Calculated properties

Within r²SCAN, magnesium- and tantalum-codoped wurtzite AlN, with 4.17% and 2.08% of cation sites occupied, respectively (stress-free, Al<sub>45</sub>Mg<sub>2</sub>TaN<sub>48</sub> SQS supercell, one configuration) (remark: the same calculation in HSE06 missed its lab check) is found to have a computed band gap (counting any defect levels) of 3.5 eV.
the coincidence interface of Mo(110) with β-Si3N4(0001) (near-coincidence 15:2 cell, rotated through 19.5°, Si<sub>3</sub>N<sub>4</sub> layer under 3.6% and 1.5% in-plane strain) was studied in r2SCAN+rVV10 (remark: not checked against measurements; an idealized interface; the partner is strained, as a thick film wouldn't be; a lower structure may exist), where its work of cleaving inside the Mo, leaving its interfacial layer attached equals 6.49 J/m².
One CH4 molecule in amorphous SiO<sub>2</sub> (densified) (single-cell bottleneck in a ring containing 10 silicon and 10 oxygen atoms, center-to-nearest-atom distance 2.04 Å in the pristine glass, closest approach 2.18 Å between H and O) was studied in rev-vdW-DF2 on r2SCAN+rVV10 geometries (remark: not checked against measurements; the glass is a bond-switching model), where its barrier to permeation (highest point of the easiest path through the glass, relative to the free gas) equals 2.21 eV and its barrier to diffusion (highest point of the easiest path through the glass, relative to the lowest site) equals 2.32 eV.
the reaction Ti(CH3CH(CH2)CH3)(N(CH3)2)2Cl* + H* → Ti(N(CH3)2)2Cl* + CH3CH(CH3)CH3* on Al-terminated Al3Ti(110) was studied in RPBE//rev-vdW-DF2 (remark: this method puts whole depositions too far uphill), where its reaction energy (each species adsorbed separately) equals -1.76 eV.